{"compound": "L12 PdAu₃", "method": "r²SCAN", "average net Bader charge per Pd atom [e]": 0.08, "average net Bader charge per Au atom [e]": -0.03}
{"compound": "NiFe2(PO4)2", "space_group": "P21/c", "method": "r²SCAN+U", "modulus of elasticity in shear [GPa]": 47.0, "Young's modulus [GPa]": 122, "Poisson's coefficient ν": 0.30, "density [g/cm^3]": 4.04, "bulk modulus of elasticity [GPa]": 96.9, "AU": 0.65}
{"compound": "Cs₂BaCeSe₄", "space_group": "P2/m", "method": "r²SCAN+rVV10", "conduction-band effective mass along b [m_0]": 7.4}
{"compound": "Sr6Ti3MoO14", "space_group": "Pmm2", "method": "HSE", "magnitude of the largest Mo magnetic moment within atomic spheres [μB]": 0.90}
{"compound": "HoAu", "space_group": "Cmcm", "method": "r²SCAN", "number of electrons in occupied 5d states per Ho atom": 2.2, "occupied Ho 5d band center relative to the Fermi level [eV]": -2.56, "number of electrons in occupied 5d states per Au atom": 9.5, "occupied Au 5d band center relative to the Fermi level [eV]": -5.30}
{"compound": "C₁₅H₁₄O₄", "space_group": "P1̄", "method": "r²SCAN+rVV10 shifted to the HSE06 gap", "static refractive index n(0)": 1.77, "ion-clamped dielectric constant": 3.15, "n at 589 nm": 1.83, "optical birefringence (λ → ∞)": 0.273, "birefringence at 589 nm": 0.323, "Abbe no.": 17}
{"compound": "HfPt₂Cu", "space_group": "Pmmn", "method": "r²SCAN", "plasma frequency ωp [eV]": 5.23, "rms Fermi velocity ⟨v_F²⟩^(1/2) [×10⁵ m/s]": 6.66, "electrical resistivity times electron MFP [×10⁻¹⁶ Ω m²]": 13.0, "plasma frequency along the direction where it is lowest [eV]": 3.85, "ωp,max [eV]": 6.28, "resistivity × MFP along the best axis [×10⁻¹⁶ Ω m²]": 9.48}
{"compound": "PrAuSb₂", "space_group": "P4/nmm", "method": "r²SCAN+rVV10", "Fermi-level density of states [per eV per atom]": 0.29}
{"compound": "SrPdSb₂", "space_group": "Cmcm", "method": "r²SCAN+rVV10", "remark": "metallic, and in good metals electrons carry most of the heat", "B/G": 3.09, "longitudinal sound velocity [km s⁻¹]": 3.69, "transverse sound velocity [km s⁻¹]": 1.75, "average speed of sound [km s⁻¹]": 1.97, "Debye temperature [K]": 197, "minimum lattice thermal conductivity κ_min [W/(m·K)]": 0.45}
{"compound": "La₃S₅", "space_group": "P6₃/mcm", "method": "r²SCAN", "number of electrons in occupied 5d states per La atom": 1.7, "number of electrons in occupied 4f states per La atom": 0.2, "occupied La 4f band center relative to the Fermi level [eV]": -2.17, "number of electrons in occupied 3p states per S atom": 4.6, "occupied S 3p band center relative to the Fermi level [eV]": -2.72}
{"compound": "KAgHfCl₆", "space_group": "P3̄1c", "method": "r²SCAN+rVV10", "formation energy from the elements [eV per atom]": -1.89}
{"compound": "Pt₄AgZn₈", "space_group": "Pmm2", "method": "r²SCAN", "resistivity–mean free path product along the worst axis [×10⁻¹⁶ Ω m²]": 23.6}
{"compound": "K₂Zr(OH)₆", "space_group": "R3̄", "method": "r²SCAN", "number of electrons in occupied 1s states per H atom": 0.3, "centroid of the occupied H 1s PDOS (E_VBM = 0) [eV]": -4.63}
{"compound": "half-Heusler ErNiSb", "system": "121Sb Mössbauer effect", "method": "r²SCAN", "Sb Mössbauer isomer shift with respect to InSb [mm/s]": 2.29, "quadrupole coupling eQV_zz at the Sb site [mm/s]": 0.00}
{"compound": "LiCdSI", "space_group": "R3m", "method": "r²SCAN+rVV10", "average volume per atom [Å^3/atom]": 27.5}
{"compound": "Rb₂LaNpSe₄", "space_group": "P2/m", "method": "r²SCAN+rVV10", "formation energy from the elements [eV per atom]": -1.94}